Calculated properties

Formula  System  Functional  Remark  1σ of the Zn 2p CLS (N = 6 sites with Zn as that atom) [eV]
amorphous InGaZnO4 generated with a cooling rate of 3 K/ps  metal atom (of those within 4 Å) whose 1s level changes most at interstitial H (charge +1)  HSE06 ΔSCF on r2SCAN geometries  not checked against measurements; a learned potential made the glass; most sites include a lasting rearrangement of the glass  0.38